Crystal	System	Theory	Remark	Result
reaction Cu(dmap)* + H* → Cu* + Hdmap* on Al/Cu-terminated θ-CuAl2(101)	Hdmap: 1-dimethylamino-2-propanol, dmap: 1-dimethylamino-2-propoxide	harmonic transition-state theory on rev-vdW-DF2	this method missed its lab check on barriers; the surface itself rearranges; only an estimate, as no saddle converged	log10 of the forward rate constant in s⁻¹ at 200 °C, per site at unit coverages -1.4; log10 of the forward rate constant in s⁻¹ at 300 °C, per site at unit coverages 1.3; log10 of the forward rate constant in s⁻¹ at 400 °C, per site at unit coverages 3.2; log₁₀(k_−1/s⁻¹), reverse step, per site with θ = 1 for each reacting adsorbate, T = 300 °C 8.6
elementary step MoCl₄* → MoCl₃* + Cl* on Cl-covered Mo(321) with 7.2 preadsorbed Cl atoms per nm²	1.11 nm² cell	harmonic transition-state theory on optB88-vdW//rev-vdW-DF2	the same calculation in rev-vdW-DF2 missed its lab check on clean surfaces' barriers; the layer rearranges into a higher form than its reference, and a lower one may exist; an adsorbed state may be short-lived; it may split as it lands; the saddle has no imaginary mode on a rigid slab; the saddle is mainly another motion than the bond's breaking; may be too fast, as any rise to the separated fragments isn't counted	log10(k_1/s⁻¹), forward step, T = 200 °C 12.3; log10(k_1/s⁻¹), forward step, T = 300 °C 12.3; log10(k_1/s⁻¹), forward step, T = 400 °C 12.3
the reaction Ru(cod)(CO)3* → Ru(CO)3* + cod* on Ru(0001) precovered with 10.1 H per nm²	1.59 nm² cell, cod: 1,5-cyclooctadiene	harmonic transition-state theory on rev-vdW-DF2	this method missed its lab check on clean surfaces' barriers; a bond is so stretched that an adsorbate may be little more than its pieces; a ligand is bound by another atom than usual; the search may have missed a lower arrangement of the layer; only an estimate, as no saddle converged; may be too fast, as any rise to the separated fragments isn't counted	log10(k_1/s⁻¹), forward step, T = 200 °C -12.9; log10(k_1/s⁻¹), forward step, T = 300 °C -8.1; log10(k_1/s⁻¹), forward step, T = 400 °C -4.7
reaction NiCp(NO)* → Ni(NO)* + (Cp)* on Si-terminated NiSi2(111) precovered with 5.2 I per nm²	1.15 nm² cell	harmonic transition-state theory on rev-vdW-DF2	this method missed its lab check on clean surfaces' barriers; an adsorbed state may be short-lived; may be too fast, as any rise to the separated fragments isn't counted	log10(k_1/s⁻¹), forward step, T = 200 °C 4.9; log10(k_1/s⁻¹), forward step, T = 300 °C 6.4; log10(k_1/s⁻¹), forward step, T = 400 °C 7.4
reaction HfCp2Cl* → HfCp2* + Cl* on Si-terminated HfSi(210) (axes b < c < a)	-	harmonic transition-state theory on optB88-vdW//rev-vdW-DF2	the same calculation in rev-vdW-DF2 missed its lab check on barriers	log10(k_1/s⁻¹), forward step, T = 200 °C 5.3; log10(k_1/s⁻¹), forward step, T = 300 °C 6.8; log10(k_1/s⁻¹), forward step, T = 400 °C 7.9; log₁₀(k_−1/s⁻¹), reverse step, per site with θ = 1 for each reacting adsorbate, T = 300 °C 13.1
reaction Ti(N(CH3)2)4* + H* → Ti(N(CH3)2)3* + HN(CH3)2* on Si/Ti-terminated C54-TiSi2(131) (axes a < b < c)	-	harmonic transition-state theory on RPBE//rev-vdW-DF2	only an estimate, as no saddle converged	log10 of the forward rate constant in s⁻¹ at 200 °C, per site at unit coverages 10.7; log10 of the forward rate constant in s⁻¹ at 300 °C, per site at unit coverages 11.4; log10 of the forward rate constant in s⁻¹ at 400 °C, per site at unit coverages 12.0; log₁₀(k_−1/s⁻¹), reverse step, per site with θ = 1 for each reacting adsorbate, T = 300 °C -11.1
the reaction Rh(CH2CHCH)* → Rh* + CH2CHCH* on Rh(100)	-	harmonic transition-state theory on r²SCAN+rVV10//rev-vdW-DF2	the same calculation in rev-vdW-DF2 missed its lab check on barriers	log10(k_1/s⁻¹), forward step, T = 200 °C 10.2; log10(k_1/s⁻¹), forward step, T = 300 °C 10.7; log10(k_1/s⁻¹), forward step, T = 400 °C 11.0; log₁₀(k_−1/s⁻¹), reverse step, per site with θ = 1 for each reacting adsorbate, T = 300 °C 9.2
Ir(CF₃C(O)CC(CF₃)O)* → Ir* + CF₃C(O)CC(CF₃)O* on Ir(100)	-	harmonic transition-state theory on r²SCAN+rVV10//rev-vdW-DF2	the same calculation in rev-vdW-DF2 missed its lab check on barriers	log10(k_1/s⁻¹), forward step, T = 200 °C 2.0; log10(k_1/s⁻¹), forward step, T = 300 °C 4.0; log10(k_1/s⁻¹), forward step, T = 400 °C 5.4; log₁₀(k_−1/s⁻¹), reverse step, per site with θ = 1 for each reacting adsorbate, T = 300 °C 3.3
MoBr₄* + SiH₃* → MoBr₃* + SiH₃Br* on Mo/Si-terminated t-MoSi₂(110)	-	harmonic transition-state theory on rev-vdW-DF2	this method missed its lab check on barriers	log10 of the forward rate constant in s⁻¹ at 200 °C, per site at unit coverages 5.8; log10 of the forward rate constant in s⁻¹ at 300 °C, per site at unit coverages 7.1; log10 of the forward rate constant in s⁻¹ at 400 °C, per site at unit coverages 8.0; log₁₀(k_−1/s⁻¹), reverse step, per site with θ = 1 for each reacting adsorbate, T = 300 °C 10.9
reaction H2* + Cl* → HCl* + H* on Al-terminated RuAl(100) precovered with 5.6 Cl per nm²	1.07 nm² cell	harmonic transition-state theory on RPBE//rev-vdW-DF2	the search may have missed a lower arrangement of the layer	log10 of the forward rate constant in s⁻¹ at 200 °C, per site at unit coverages 0.9; log10 of the forward rate constant in s⁻¹ at 300 °C, per site at unit coverages 2.9; log10 of the forward rate constant in s⁻¹ at 400 °C, per site at unit coverages 4.3
reaction Co(CO)₃(NO)* → Co(CO)₃* + NO* on Si-terminated CoSi₂(111) precovered with 3.6 CO per nm²	1.12 nm² cell	harmonic transition-state theory on r²SCAN+rVV10//rev-vdW-DF2	the same calculation in rev-vdW-DF2 missed its lab check on clean surfaces' barriers; the path may rise further; only an estimate, as no saddle converged; may be too fast, as any rise to the separated fragments isn't counted	log10(k_1/s⁻¹), forward step, T = 200 °C -0.6; log10(k_1/s⁻¹), forward step, T = 300 °C 1.7; log10(k_1/s⁻¹), forward step, T = 400 °C 3.3
dissociation of adsorbed CH₃NH into adsorbed CH₃N and H on Pt(111)	-	harmonic transition-state theory on RPBE//rev-vdW-DF2	-	log10(k_1/s⁻¹), forward step, T = 200 °C 2.3; log10(k_1/s⁻¹), forward step, T = 300 °C 4.3; log10(k_1/s⁻¹), forward step, T = 400 °C 5.7; log₁₀(k_−1/s⁻¹), reverse step, per site with θ = 1 for each reacting adsorbate, T = 300 °C 1.2
elementary step AlClI* → AlCl* + I* on the Al/Cu-terminated η2-CuAl(001) surface, with cell axes ordered b < c < a	-	harmonic transition-state theory on RPBE//rev-vdW-DF2	-	log10(k_1/s⁻¹), forward step, T = 200 °C 9.4; log10(k_1/s⁻¹), forward step, T = 300 °C 10.0; log10(k_1/s⁻¹), forward step, T = 400 °C 10.3; log₁₀(k_−1/s⁻¹), reverse step, per site with θ = 1 for each reacting adsorbate, T = 300 °C 9.2
reaction AlH(Cp)* → AlH* + (Cp)* on Al-terminated Ni2Al3(10-11)	-	harmonic transition-state theory on optB88-vdW//rev-vdW-DF2	the same calculation in rev-vdW-DF2 missed its lab check on barriers	log10(k_1/s⁻¹), forward step, T = 200 °C 9.4; log10(k_1/s⁻¹), forward step, T = 300 °C 10.0; log10(k_1/s⁻¹), forward step, T = 400 °C 10.4; log₁₀(k_−1/s⁻¹), reverse step, per site with θ = 1 for each reacting adsorbate, T = 300 °C 4.2
the reaction Hf(cyclo[CCHCHCHCH])(NH)Cl* → Hf(NH)Cl* + cyclo[CCHCHCHCH]* on Hf/N-terminated HfN(100)	-	harmonic transition-state theory on RPBE//rev-vdW-DF2	the saddle has no imaginary mode on a rigid slab; a much lower path may exist; DFT didn't follow the whole path	log10(k_1/s⁻¹), forward step, T = 200 °C -12.0; log10(k_1/s⁻¹), forward step, T = 300 °C -7.6; log10(k_1/s⁻¹), forward step, T = 400 °C -4.4; log₁₀(k_−1/s⁻¹), reverse step, per site with θ = 1 for each reacting adsorbate, T = 300 °C 2.7
the reaction CH4* → CH3* + H* on Al-terminated NiAl(100)	-	harmonic transition-state theory on r²SCAN+rVV10//rev-vdW-DF2	the same calculation in rev-vdW-DF2 missed its lab check on barriers	log10(k_1/s⁻¹), forward step, T = 200 °C 1.5; log10(k_1/s⁻¹), forward step, T = 300 °C 2.9; log10(k_1/s⁻¹), forward step, T = 400 °C 3.9; log₁₀(k_−1/s⁻¹), reverse step, per site with θ = 1 for each reacting adsorbate, T = 300 °C -2.4; log10 of the reactive sticking coefficient at 300 °C -8.6
reaction Co(iPr-amd)2* → Co(CH3CH(CH2)NC(CH3)NCH(CH3)CH3)(iPr-amd)* + H* on Co/Si-terminated CoSi(100) precovered with 20.5 Co per nm²	1.56 nm² cell, iPr-amd: N,N'-diisopropylacetamidinate	harmonic transition-state theory on r²SCAN+rVV10//rev-vdW-DF2	the same calculation in rev-vdW-DF2 missed its lab check on clean surfaces' barriers; the energy of spin polarization is rev-vdW-DF2's; the slab's lower magnetic state isn't used; may be too fast, as any rise to the separated fragments isn't counted; may be off by tenths of an eV, from the treatment of spin; may be bound too weakly, as this method favours another spin	log10(k_1/s⁻¹), forward step, T = 200 °C 7.8; log10(k_1/s⁻¹), forward step, T = 300 °C 8.7; log10(k_1/s⁻¹), forward step, T = 400 °C 9.3
elementary step cyclo[CH(SiI₂)CHCHCHCH]* → cyclo[CH(SiI)CHCHCHCH]* + I* on the Si/Ti-terminated Ti₅Si₃(0001) surface	-	harmonic transition-state theory on rev-vdW-DF2	this method missed its lab check on barriers; the surface itself rearranges; the program warned about an electronic state	log10(k_1/s⁻¹), forward step, T = 200 °C 6.0; log10(k_1/s⁻¹), forward step, T = 300 °C 7.2; log10(k_1/s⁻¹), forward step, T = 400 °C 8.0
Ni(CO)₃* dissociation into Ni(CO)₂* and CO* on Ni(111)	-	harmonic transition-state theory on rev-vdW-DF2	this method missed its lab check on barriers; no saddle was found on the path	log10(k_1/s⁻¹), forward step, T = 200 °C 13.0; log10(k_1/s⁻¹), forward step, T = 300 °C 13.1; log10(k_1/s⁻¹), forward step, T = 400 °C 13.1
reaction Mo(CH3NCH2)(N(CH3)2)* → Mo(N(CH3)2)* + CH3NCH2* on Si-terminated Mo3Si(110) precovered with 14.8 Si per nm²	1.35 nm² cell	harmonic transition-state theory on optB88-vdW//rev-vdW-DF2	the same calculation in rev-vdW-DF2 missed its lab check on clean surfaces' barriers; the surface itself rearranges; the layer has a lower arrangement that the search missed; the saddle has no imaginary mode on a rigid slab	log10(k_1/s⁻¹), forward step, T = 200 °C 6.7; log10(k_1/s⁻¹), forward step, T = 300 °C 7.8; log10(k_1/s⁻¹), forward step, T = 400 °C 8.6; log₁₀(k_−1/s⁻¹), reverse step, per site with θ = 1 for each reacting adsorbate, T = 300 °C -1.7
Al(C₂H₅)Br* → Al(C₂H₅)* + Br* step on Al-terminated D0₂₃-ZrAl₃(110)	-	harmonic transition-state theory on optB88-vdW//rev-vdW-DF2	the same calculation in rev-vdW-DF2 missed its lab check on barriers	log10(k_1/s⁻¹), forward step, T = 200 °C 11.6; log10(k_1/s⁻¹), forward step, T = 300 °C 11.8; log10(k_1/s⁻¹), forward step, T = 400 °C 11.9; log₁₀(k_−1/s⁻¹), reverse step, per site with θ = 1 for each reacting adsorbate, T = 300 °C 11.3
the reaction Sc(acac)3* → Sc(acac)2* + acac* on Al/Sc-terminated Al3Sc(111) precovered with 6.9 H per nm²	2.03 nm² cell, acac: acetylacetonate	harmonic transition-state theory on r²SCAN+rVV10//rev-vdW-DF2	the same calculation in rev-vdW-DF2 missed its lab check on clean surfaces' barriers; the search may have missed a lower arrangement of the layer; DFT didn't follow the whole path; may be too fast, as any rise to the separated fragments isn't counted	log10(k_1/s⁻¹), forward step, T = 200 °C -1.1; log10(k_1/s⁻¹), forward step, T = 300 °C 1.5; log10(k_1/s⁻¹), forward step, T = 400 °C 3.4; base-10 logarithm of the reaction probability per incident gas molecule at 300 °C, if not blocked by the layer -0.7
the reaction SiBrI* → SiBr* + I* on Sc/Si-terminated ScSi(010) (axes c < a < b)	-	harmonic transition-state theory on optB88-vdW//rev-vdW-DF2	the same calculation in rev-vdW-DF2 missed its lab check on barriers; no saddle was found on the path; further bonds break past the saddle	log10(k_1/s⁻¹), forward step, T = 200 °C 11.5; log10(k_1/s⁻¹), forward step, T = 300 °C 11.8; log10(k_1/s⁻¹), forward step, T = 400 °C 12.1